## one Sr atom on free-standing single-layer h-BN with a tetravacancy (one N and its three neighbours) having 6 H-terminated rim atoms, one H each, activated state for permeation through the membrane
r²SCAN+rVV10 results
shortest Sr-B distance: 2.90 angstrom
ΔE_def(sheet): 1.60 eV